{"compound": "Zr4BN", "space_group": "P-4m2", "method": "r²SCAN", "net magnetic moment [μB per atom]": 0.00}
{"compound": "hexagonal LaOs2B2", "space_group": "P6222", "method": "r²SCAN+rVV10", "net magnetic moment [μB per atom]": 0.00}
{"compound": "cubic CsKNaPO4", "space_group": "P213", "method": "r²SCAN", "net magnetic moment [μB per atom]": 0.00}
{"compound": "monoclinic Mg8Hg23BPS31", "space_group": "Cm", "method": "HSEsol", "net magnetic moment [μB per atom]": 0.00}